Computed values

With r²SCAN molecular dynamics, we obtain for a recoiling S atom in WS2 (2H polytype, bonded to 3 W, 150-atom cell at 0 K, at r2SCAN+rVV10's lattice, kicked along [0.7 0.3 -1 0.48], 31° from pointing at a bonded neighbour, on a line that passes 0.8 Å from the S atom 4.4 Å ahead, one trajectory after a recoil of 56.3 eV) an E_kin of the PKA at 442.96 fs of 1.39 eV, an E_kin of the PKA at 663.37 fs of 0.17 eV and an E_kin of the PKA at 996.73 fs of 0.19 eV. Calculations on a nitrogen–aluminum defect pair (NO–AlHf) in ferroelectric orthorhombic hafnium dioxide (charge +1, spin 1/2, on the O site with 3 Hf at a mean 2.10 Å, about C1 symmetry, nucleus: O with 1 Al at 1.93 Å and 2 Hf at 2.05 to 2.12 Å, 2.67 Å from the atom with the most spin) with r²SCAN on HSE06 geometries (remark: the electron may be partly the host's own) yield a ¹⁷O quadrupole coupling constant of 1.78 MHz and a net unpaired spin inside the atomic Voronoi polyhedron of 0.020 electrons. With B2GP-PLYP-D3(BJ)//ωB97X-D3(BJ), we obtain for the gas-phase dissociative electron attachment e⁻ + NbF5(PMe3) → NbF4(PMe3) + F⁻ (remark: not checked against measurements) a thermochemical threshold E_th(0 K) of 2.07 eV. With r2SCAN meta-GGA, we obtain for ZrO2 in the polar orthorhombic phase (space group Pca2_1, No. 29) with uncompensated V_O on 1.56% of O sites ((001) film, in-plane strain +2% (biaxial), Zr32O63 cell, uniform P → −P with polar and spacer layers swapped) (remark: the same calculation in r2SCAN+rVV10 missed its lab check; real films switch at far lower fields) a forward intrinsic coercive field (maximum-slope estimate from the switching path) of 26.5 MV/cm and a backward intrinsic coercive field (maximum-slope estimate from the switching path) of 21.1 MV/cm. Calculations on the gas-phase formation of In(CH3CH2O)Cl2 and HCl from InCl3 and CH3CH2OH by protonolysis with ωB97X-D3(BJ) yield a length of the first reactant's indium–chlorine bond undergoing reaction of 2.28 angstrom, a Mayer bond order of the reacting In-Cl bond in the first reactant of 1.06, a Hirshfeld charge q_In in reactant 1 of 0.67 e, a r(H-O) for the reacting bond of reactant 2 of 0.96 angstrom and a H–O Mayer bond order in the second reactant (reacting bond) of 0.98. With r²SCAN+rVV10, we obtain for the etch reaction CaF2(s) + 2 CH3OH(g) → Ca(OCH3)2(g) + 2 HF(g) of solid CaF2 (Fm-3m) an overall reaction energy per atom removed of 5.95 eV. With RPBE, we obtain for Hf on Zr's site in rock-salt ZrN (Fm-3m) (remark: not checked against measurements) an elastic dipole P, with P_ij = P δ_ij (positive for expansion of the host) of -0.9 eV. Calculations on boron interstitial close to the amorphous Al2O3/amorphous InGaZn4O7 interface (1.2 Å into the amorphous InGaZn4O7 from interface 1, bonded to 3 O at charge +3, bonded to 3 O at charge +1, Fermi level at the VBM of amorphous InGaZn4O7, against α-rhombohedral B) with r2SCAN meta-GGA (remark: one site in one model; not converged with the cell's size; its depth differs with its charge; not checked against measurements) yield a formation energy of the defect with charge q = +3 of -6.16 eV and a formation energy of the defect with charge q = +2 of -2.40 eV.